Ga₃RhIr₂Zr₃ (P6̄2m) / r2SCAN+SOC / average volume per atom: 17 Å³ per atom
ZrTiV3Ir (R3m) / PBEsol / density of states N(E) averaged over approximately EF ± 0.2 eV: 0.614 states/eV per atom
Ag₂Cs₃I (P4/mmm), under uniaxial strain of +3% in the [100] direction, other dimensions fixed / N12-SX / computed band gap: 0.4 eV
Li₅NCl₂ (Immm) / HSE06 / average volume per atom: 15 Å³ per atom
Ga₃InN₂As₂ (R3m), under 12 GPa pressure / r2SCAN / average volume per atom: 15 Å³ per atom
AlAg (P2₁3) / WC / density of states N(E) averaged over approximately EF ± 0.2 eV: 0.214 states/eV per atom
tetragonal Ni₃P / MS2 / computed band gap: 0.0 eV; vs expt.: band gap = 0 eV (a metal, no gap)
Ni3Ag3Sn2 (P4mm) / PET-OMat-S (machine-learned potential) (remark: doubtful: it relaxed to a cell whose proportions differ from the given one's by over 8%) / C44: 28.28 GPa / Voigt-Reuss-Hill Poisson ratio ν_VRH: 0.393 / longitudinal sound speed in the polycrystalline material: 3.666 km/s / polycrystalline transverse sound velocity: 1.542 km/s / elastic-constant Debye temperature TD: 205.8 K
InCuSi₂O₆ (R3), under biaxial strain of +0.5% in the (0001) plane / PBEsol (remark: doubtful: the gap is so narrow that the bands may be inverted) / electron effective mass: 0.36 m₀
PtMo₂W (Amm2) / PBEsol / computed band gap: 0.0 eV
Ac₂NOCl (P3m1) / SevenNet-l3i5 (machine-learned potential) (remark: without LO-TO splitting) / highest optical phonon frequency at Γ: 420 1/cm
In₅As₂P₂Sb (P1), P1 atomic arrangement with 67% mixed pairs / GFN1-xTB (tight binding) / average volume per atom: 28 Å³ per atom
SnIn₂Zn₆Sc₆ (C2/m) / r2SCAN / mass per unit volume: 5.811 g/cc / average nearest-neighbor distance ⟨dNN⟩: 2.700 Å / lattice parameter along the a axis: 7.868 Å / cell length b: 13.61 Å / c-axis lattice parameter: 5.409 Å / interaxial angle β in the conventional cell: 94.37 degrees
Mg2LaBiO6 (R3) / HSEsol / electron effective mass: 0.52 m₀
Cd₃BeS₂Te₂ (R3m) / SG4 (remark: doubtful: the gap is so narrow that the bands may be crossed or inverted) / computed minimum direct energy gap: 0.120 eV
Au₂MgSiSe₄ (I4̄2m) / rev-vdW-DF2 / average volume per atom: 25 Å³ per atom
LaPt4CuGa2 (R-3m) / r2SCAN / ΔHf: -0.8 eV atom⁻¹
Pd2Sn3 (P-3m1) / PBEsol / ΔHf: -0.4 eV atom⁻¹
ZnCdMg₂O₄ (P3m1), under biaxial strain of +2.4% in the (0001) plane / optPBE-vdW / average volume per atom: 14 Å³ per atom
Al7Sb5As2 (R3m), -2% biaxial strain in the (0001) plane / PET-OMAD-S (machine-learned potential) / average volume per atom: 27 Å³ per atom
WTa₂S₂Se₄ (P3m1) / LDA / density of states N(E) averaged over approximately EF ± 0.2 eV: 0.543 states/eV per atom
SiTe (C2) / r2SCAN+D3(BJ) / average volume per atom: 31 Å³ per atom
ordered Ga₂Te₀.₇₅Se₀.₂₅ (Amm2) / PBEsol / ΔHf: -0.1 eV atom⁻¹
Sn2Si5 (R3m) / PET-OMat-S (machine-learned potential) / ΔHf: 0.1 eV atom⁻¹
InMn₂CuTe₄ (I4̄2m) / HSE06 / computed minimum direct energy gap: 1.871 eV / hole eff. mass (directional harmonic avg.): 0.404 m₀ / max. atomic spin moment ms: 4.596 μB
HfV2SiC4 (P3m1), at 8 GPa / r2SCAN / density of states N(E) averaged over approximately EF ± 0.2 eV: 0.574 states/eV per atom
Zn₂CoSe₂O₉ (P2₁/m) / PBE+U / max. atomic spin moment ms: 2.710 μB
TlK₂CsCl₄ (P2/m) / SCAN / hole eff. mass (directional harmonic avg.): 1.798 m₀ / median optical transition energy: 9.450 eV
PtHfSr₂O₆ (Fm3̄m), under 10 GPa pressure / r2SCAN / computed minimum direct energy gap: 2.498 eV
Bi₃AgNi₄Ca₂ (P4̄m2) / HSE06 / average volume per atom: 21 Å³ per atom
Nb₄SrBaO₁₂ (P2/m), under biaxial strain of +1.2% in the (100) plane / r2SCAN / computed band gap: 3.0 eV; vs expt.: unstrained Ba0.5Sr0.5Nb2O6 (alloy, P4bm): band gap = 3.4 eV (indirect, with tail to 2.6 eV, photoelectrolysis quantum efficiency)
Zn₇Ru (Fm3̄m), ε_[001] = +2%, uniaxial / LDA / computed band gap: 0.0 eV